LAK on r²SCAN geometries predicts that an In atom (bonded to 5 O at 2.05 to 2.39 Å) in amorphous InGaZnO4 (cooled at 270 K/ps) (defect-free, quenched sample 5) (remark: such values missed their lab check, which had only other elements; a learned potential made the glass) has a ¹¹⁵In quadrupolar coupling constant C_Q of 347 MHz. HSE06 on r²SCAN geometries gives an In atom (bonded to 5 O at 2.04 to 2.22 Å) (the higher in coupling of 2 such) in amorphous In2O3 (a-In2O3) (defect-free, quenched sample 1) (remark: such values missed their lab check, which had only other elements; a learned potential made the glass) a ¹¹⁵In quadrupolar coupling constant C_Q of 186 MHz. r2SCAN predicts that an In atom (bonded to 5 O; 3.57 Å from the defect) at an O vacancy holding one H (charge +1; as H on metal; the missing O was bonded to 3 In; nearest metals In at 2.0 Å, In at 2.1 Å, In at 2.2 Å, In at 3.7 Å and In at 3.7 Å) in amorphous indium gallium oxide with an atomic In:Ga ratio of 3:1 (remark: such values missed their lab check, which had only other elements; a learned potential made the glass) has a ¹¹⁵In quadrupolar coupling constant C_Q of -267 MHz and an EFG asymmetry parameter η of 0.15. r2SCAN predicts that an In atom (bonded to 5 O and 1 H; to 6 O without the defect; 1.99 Å from the defect) at an O vacancy holding one H (charge +1; as H on metal; the missing O was bonded to 2 In and 2 Zn; nearest metals Zn at 1.8 Å, In at 2.1 Å, In at 2.3 Å, Zn at 2.5 Å and In at 3.1 Å) in amorphous InGaZnO_x (In/Ga/Zn molar ratio 1/1/2) (remark: such values missed their lab check, which had only other elements; a learned potential made the glass; the sign means little, as η is near 1) has a ¹¹⁵In quadrupolar coupling constant C_Q of -138 MHz and an EFG asymmetry parameter η of 0.94. HSE06 on r²SCAN geometries predicts that an In atom (with a share of the trapped electrons; neighbours O at 2.06, 2.07, 2.17, 2.26 and 2.27 Å; nearest metal In at 3.02 Å; 4.7 Å from the defect) at an O vacancy holding one H (charge -1; as H on metal; the missing O was bonded to 2 In, 1 Ga and 1 Zn; nearest metals Zn at 1.9 Å, Ga at 2.0 Å, In at 2.1 Å, In at 2.4 Å and Ga at 3.4 Å) in amorphous InGaZnO_x (In/Ga/Zn molar ratio 3/1/2) (remark: such values missed their lab check, which had only other elements; a learned potential made the glass; it may ionize in a larger cell; metals trap two of the electrons, and in HSE06 such forms are almost never as stable as charge +1) has a ¹¹⁵In quadrupolar coupling constant C_Q of -201 MHz and an EFG asymmetry parameter η of 0.53. LAK on r²SCAN geometries predicts that an In atom (with a share of the trapped electrons; neighbours O at 2.14, 2.23, 2.23 and 2.54 Å; nearest metal Ga at 2.80 Å; 1.75 Å from the defect) at an O vacancy holding one H (charge -1; as H on metal; the missing O was bonded to 2 In and 1 Ga; nearest metals Ga at 1.5 Å, In at 1.7 Å, In at 2.3 Å, Ga at 3.8 Å and In at 3.9 Å) in amorphous InGaZnO_x (In/Ga/Zn molar ratio 2/1/1) (remark: such values missed their lab check, which had only other elements; a learned potential made the glass; metals trap two of the electrons, and in HSE06 such forms are almost never as stable as charge +1) has a ¹¹⁵In quadrupolar coupling constant C_Q of -378 MHz and an EFG asymmetry parameter η of 0.31. HSE06 on r²SCAN geometries gives an In atom (neighbours O at 2.00, 2.06, 2.11 and 2.23 Å; nearest metal In at 3.28 Å; 2.29 Å from the defect) at an O vacancy (charge +2; the missing O was bonded to 4 In; nearest metals In at 2.1 Å, In at 2.3 Å, In at 2.7 Å, In at 2.9 Å and In at 3.2 Å) in amorphous InGaZnO_x (In/Ga/Zn molar ratio 10/1/1) (remark: such values missed their lab check, which had only other elements; a learned potential made the glass) a ¹¹⁵In quadrupolar coupling constant C_Q of -429 MHz and an EFG asymmetry parameter η of 0.40.